Calculated properties

Crystal, Symmetry, System, Theory, Remark, Result
grain-boundary diffusion of C in the fcc Ir Σ5 (001) twist boundary, -, -, RPBE, the same calculation in r2SCAN missed its lab check, interstitial C E_m ∥ [310] 1.12 eV; interstitial C E_m ∥ [-130] 1.12 eV
interstitial H near the interface of amorphous ZrO2 on amorphous Al2O3, -, "0.3 Å into the amorphous Al2O3 from interface 2, bonded to 1 O at charge +1, bonded to 2 Zr at charge -1", HSE06, "one site in one model; a metastable level; the H stays a proton, with its electrons on the stack's own atoms; this method missed its lab check", thermodynamic transition level ε(0/-1) relative to the valence band maximum of amorphous ZrO2 2.42 eV; CTL (0/-1) depth below the a-ZrO2 CBM 2.64 eV; thermodynamic transition level ε(0/-1) relative to the valence band maximum of amorphous Al2O3 2.03 eV; CTL (0/-1) depth below the a-Al2O3 CBM 3.41 eV
ordered Hf0.5Zr0.5O2, No. 2, "rhodium on the hafnium site, alloy with an ordered atomic arrangement", r²SCAN with HSE06 band edges, such peaks were too low in GaN, "E_em (radiative e⁻ capture, initial charge 0) 2.66 eV"
bare MgO(100), -, "ordered monolayer of the sulfonic acid C4H10O3S (R-SO3H → RSO3* + H*, R = butyl, H* on a surface anion), 3.79 molecules per nm², 1 per cell", BEEF-vdW on rev-vdW-DF2 geometries, this kind of calculation missed its lab check; such changes were mostly too negative, "vacuum level shift ΔE_vac on coating, excluding band bending 1.99 eV"
TiN, Fm-3m, "randomly placed F atoms on N sites, 2.9 per 100 lattice sites, or 6% of the N sites", PBEsol, -, "g(E_F), electronic density of states per atom at the Fermi level 0.41 states/(eV atom)"
hexagonal La2O3, -, "defect pair of nitrogen on the oxygen site and a lanthanum monovacancy, C1-symmetric defect at the 4-fold O site, q = +2", RPBE at r²SCAN's lattice, -, mean N–O distance (defect N to 2 O neighbours) 1.275 Å
wurtzite AlN, -, "ruthenium on the aluminum site, charge 0, spin 1/2, about C1 symmetry, nucleus: Al with 4 N at 1.88 to 1.90 Å, 3.13 Å from the atom with the most spin", HSE06, the isotropic part lacks core polarization, ²⁷Al isotropic hyperfine coupling constant 8.41 MHz; ²⁷Al anisotropic hyperfine constant b (A∥ = a + 2b) 0.85 MHz
"thermal ALD of RuAl on Al/Ru-terminated RuAl(110) from Ru(C6H6)(chd), then Al(CH3)3", -, "doses: 10 Pa for 2 s then 100 Pa for 10 s, with 5 s purges, chd: 1,3-cyclohexadiene", a mean-field microkinetic model on rev-vdW-DF2 (worse than guessing on published processes), "this model missed its lab check; the model has no sink for the precursor's carbon, so any that stays limits growth; no growth of RuAl, with solid C favoured; that may be false, as this functional puts deposition too far uphill", net areal density of Al atoms added per cycle at 100 °C 0.00 atoms/nm²; net areal density of Ru atoms added per cycle at 100 °C 0.00 atoms/nm²; net areal density of Al atoms added per cycle at 200 °C 0.00 atoms/nm²; net areal density of Ru atoms added per cycle at 200 °C 0.00 atoms/nm²; net areal density of Al atoms added per cycle at 300 °C 0.00 atoms/nm²; net areal density of Ru atoms added per cycle at 300 °C 0.00 atoms/nm²